amorphous HfO2 with 6.7 OH/nm², (cyclopentadienyl)tris(dimethylamido)hafnium adsorbed on a full inhibitor layer of 1,2,4-triazole (bound by triazole + OH* → C2H2N3* + H2O; 4.2 per nm²), slab cell with a surface area of 1.19 nm²
functional: HSE06-D3(BJ)//r2SCAN+rVV10
remark: not checked against measurements; one patch of a glass that a learned potential made
molecular adsorption energy (negative if bound): -0.96 eV

O-Ru(cymene)(chd·H)*-decorated amorphous SiO2 (4.1 OH per nm²), made by O-H* + Ru(cymene)(chd) → O-Ru(cymene)(chd·H)*, reaction Ru(cymene)(chd·H)* + H2 → RuH(cymene)* + chd·H2, slab cell with a surface area of 1.45 nm²
functional: optB88-vdW//r2SCAN+rVV10
remark: not checked against measurements; a structure isn't fully relaxed; one patch of a glass that a learned potential made; the precursor's own reaction is doubtful; the slab has a lower form
reaction energy (from the separated reactants to the adsorbed products): 0.92 eV
reaction energy (from the separated reactants to the separated products): 1.12 eV
desorption energy of the gaseous product: 0.20 eV

bare TiN(100), reaction Mo(cht)(CO)3 → Mo(cht)(CO)2* + CO* (and then CO leaves to the gas; Mo(cht)(CO)3 = tricarbonyl(cycloheptatriene)molybdenum) at a full inhibitor layer of pyridine (bound by pyridine → C5H4N* + ½ H2; 4.5 per nm²), less one molecule per cell,, 1.78 nm² cell
functional: r2SCAN+rVV10
remark: not checked against measurements; a spectator ligand has slipped on or left its metal; an unconfirmed saddle
transition-state energy (relative to the separated reactants): 1.16 eV
shift of the transition-state energy by the inhibitor (inhibited less uninhibited surface, each at its best site): 2.22 eV

clean (0001) facet of Ru, reaction [C2H5O]* + HfI4 → I* + [C2H5O]HfI3 at a full inhibitor layer of ethanol (bound by EtOH → C2H5O* + ½ H2; 5.7 per nm²), 1.57 nm² surface unit cell, gas-phase pressure of 10 Pa
functional: transition-state theory on rev-vdW-DF2//r2SCAN+rVV10
remark: not checked against measurements; a lower path may exist; from a constrained structure, not a true saddle; the top may be a constrained point on the way into the layer; with estimated vibrations
log10 of the rate constant of the reaction from the adsorbed state in s⁻¹ (250 °C): 1.3

clean (110) facet of Mo, reaction [C4H11O3Si]H* + MoCl5 → [C4H11O3Si]MoCl4* + HCl at a full inhibitor layer of butyltrihydroxysilane (bound by Si(nBu)(OH)3 → SiC4H11O3* + ½ H2; 5.2 per nm²), slab cell with a surface area of 1.54 nm²
functional: optB88-vdW//r2SCAN+rVV10
remark: not checked against measurements; an unconfirmed saddle; the adsorbed precursor is ionized, so this holds only at about one per cell; the reference layer relaxed to a lower form
activation barrier (from the adsorbed state): 1.56 eV

clean (111) facet of Cu, HfCl4 adsorbed on a full inhibitor layer of FC6H4NH2 (bound by FC6H4NH2 → C6H5NF* + ½ H2; 5.4 per nm²), less one molecule per cell,, slab cell with a surface area of 1.48 nm²
functional: r2SCAN+rVV10
remark: not checked against measurements
molecular adsorption energy (negative if bound): -0.48 eV

clean (110) facet of W, reaction Zr(NMe2)4 → Zr(NMe2)3* + NMe2* (Zr(NMe2)4 = tetrakis(dimethylamido)zirconium) at a full inhibitor layer of butanethiol (bound by BuSH → C4H9S* + ½ H2; 6.1 per nm²), less one molecule per cell,, 1.48 nm² surface unit cell, gas-phase pressure of 10 Pa
functional: transition-state theory on rev-vdW-DF2//r2SCAN+rVV10
remark: not checked against measurements; a surface atom is drawn up, over an unknown barrier; from a constrained structure, not a true saddle; the final products' energy is unknown; the reference layer relaxed to a lower form; with estimated vibrations
log10 of the net rate per site in s⁻¹, ignoring competing reactions (150 °C): -67.9
log10 of the net rate per site in s⁻¹, ignoring competing reactions (250 °C): -56.2
log10 of the net rate per site in s⁻¹, ignoring competing reactions (350 °C): -48.2